DFT results

pristine Cu(111), ordered monolayer of the thiol C8H18S (R-SH → RS* + ½ H2, R = octyl), Γ = 5.21 molecules nm⁻², 2/cell | rev-vdW-DF2 (remark: not checked against measurements) | bare-surface work function Φ_0: 5.07 eV
pristine Au(111), ordered monolayer of the alkyne C20H38 (R-C≡CH → RCC* + ½ H2, R = octadecyl), Γ = 4.58 molecules nm⁻², 1/cell | optB88-vdW on rev-vdW-DF2 geometries (remark: not checked against measurements; noisy by about 0.05 eV; without the herringbone reconstruction) | bare-surface work function Φ_0: 5.46 eV
pristine W(110), ordered monolayer of the thiol C7H8S (R-SH → RS* + ½ H2, R = benzyl), Γ = 4.04 molecules nm⁻², 2/cell | optB88-vdW on rev-vdW-DF2 geometries (remark: not checked against measurements; noisy by about 0.05 eV) | bare-surface work function Φ_0: 5.07 eV
adsorbate-free TiN(100), ordered monolayer of the thiol C11H24S (R-SH → RS* + ½ H2, R = undecyl), Γ = 3.2 molecules nm⁻², 2/cell | optB88-vdW on rev-vdW-DF2 geometries (remark: not checked against measurements; noisy by about 0.05 eV) | bare-surface work function Φ_0: 3.19 eV
pristine Ru(0001), ordered monolayer of the sulfonic acid C4H10O3S (R-SO3H → RSO3* + ½ H2, R = butyl), Γ = 3.97 molecules nm⁻², 1/cell | optB88-vdW on rev-vdW-DF2 geometries (remark: not checked against measurements; noisy by about 0.05 eV) | bare-surface work function Φ_0: 5.32 eV
bare Ta(110), ordered monolayer of the phosphonic acid C6H7O3P (R-PO(OH)2 → RPO3H* + ½ H2, R = phenyl), 5.21 molecules per nm², 2 per cell | r²SCAN+rVV10 on rev-vdW-DF2 geometries (remark: not checked against measurements) | bare-surface work function Φ_0: 5.02 eV
bare Ir(111), ordered monolayer of the phosphonic acid C12H27O3P (R-PO(OH)2 → RPO3H* + ½ H2, R = dodecyl), 4.49 molecules per nm², 2 per cell | rev-vdW-DF2 (remark: not checked against measurements) | bare-surface work function Φ_0: 5.78 eV
pristine Co(0001), ordered monolayer of the sulfonic acid C8H18O3S (R-SO3H → RSO3* + ½ H2, R = octyl), Γ = 4.76 molecules nm⁻², 1/cell | optB88-vdW on rev-vdW-DF2 geometries (remark: not checked against measurements; noisy by about 0.05 eV) | bare-surface work function Φ_0: 5.23 eV